DFT results

* amorphous In-Zn oxide (In:Zn = 1:2), O atom (bonded to 2 In and 2 Zn; to 2 In and 3 Zn without the defect; 2.99 Å from the defect) at interstitial H (charge -1; as a hydroxyl; nearest metals Zn at 2.4 Å, Zn at 2.5 Å, In at 2.9 Å, Zn at 3.0 Å and In at 3.1 Å): r²SCAN (remark: such values missed their lab check; a learned potential made the glass; it may ionize in a larger cell; metals trap two of the electrons, and in HSE06 such forms are almost never as stable as charge +1; includes a lasting rearrangement of the glass) oxygen-17 quadrupolar coupling C_Q 3.08 MHz, η_Q 0.65
* SiHCl3* dissociation into SiCl3* and H* on Si-terminated Mo3Si(110) with 5.9 preadsorbed I atoms per nm², 1.35 nm² cell: harmonic transition-state theory on RPBE//rev-vdW-DF2 (remark: the barrier may be too high, as the path starts above the reactants' lowest state; the layer rearranges into a higher form than its reference, and a lower one may exist; may be too fast, as any rise to the separated fragments isn't counted) log10(s_r) at 300 °C, with s_r the reactive sticking coefficient without blocking by the layer -29.7